DFT results

Compound	Space group	Theory	Result
Cu2SnTe3	Imm2	DFT-r2SCAN	hyperbolic bandwidth 0.00 eV; chroma √(a*² + b*²) 6; perceptual lightness L* 64.8; a* (redness/greenness) -2; b* -5; solar absorptance of a flat surface 63 %
Al4Dy3	P-4m2, tetragonal	DFT-r2SCAN	hyperbolic bandwidth 0.00 eV; chroma √(a*² + b*²) 2; perceptual lightness L* 76.9; a* (redness/greenness) 1; b* 2; minimum plasma frequency over polarization directions 2.84 eV
HfTi4Se10	P-3m1	r²SCAN+D4	hyperbolic bandwidth 0.00 eV; chroma √(a*² + b*²) 14; perceptual lightness L* 69; a* (redness/greenness) 3; b* 14; solar absorptance of a flat surface 60 %
PrZnSn	P63/mmc	DFT-r2SCAN	hyperbolic bandwidth 0.05 eV; chroma √(a*² + b*²) 4; perceptual lightness L* 75; a* (redness/greenness) 3; b* -2; minimum plasma frequency over polarization directions 1.39 eV